RPBE on rescaled r2SCAN geometries run on Al3Sc in Pm-3m, Ar trapped at a vacancy of Sc, Ar next to 12 Al, including the vacancy's formation, Ar taken from Ar gas, removed Sc referred to the pure element (remark: not checked against measurements) finished: solution energy (without zero-point energy) = 6.22 eV, solution energy (with zero-point energy from r2SCAN) = 6.26 eV
r2SCAN+rVV10 run on densified a-SiO2, one H2 molecule, at one cell's lowest site, centred 2.99 Å from the nearest atom of the undisturbed glass, closest contact H to O 2.69 Å (remark: not checked against measurements; the glass is a bond-switching model) finished: solution energy (from the free gas, negative if bound) = -0.15 eV, zero-point correction to the solution energy = 0.05 eV